{"compound": "bare Mo(110) surface", "system": "S atom (bonded to 4 Mo of the surface) of reacted H2S (split into S (on Mo) and 2 × H (on Mo)), at a coverage of 0.89/nm²", "method": "r2SCAN+rVV10", "remark": "other products may be lower", "smallest r(S–Mo) to a substrate atom [angstrom]": 2.39, "d_max(S–Mo_surf) [angstrom]": 2.75, "vertical position with respect to the top non-H surface atom prior to adsorption [angstrom]": 1.7}